{"formula": "rhombohedral Be2Zn5S5Se2", "sg": "R3m", "xc": "PET-OMat-S (machine-learned potential)", "bulk modulus [GPa]": 69}
{"formula": "monoclinic Li3Y3Pd2PtSi3", "sg": "Cc", "xc": "PET-OMAD-S (machine-learned potential)", "bulk modulus [GPa]": 101}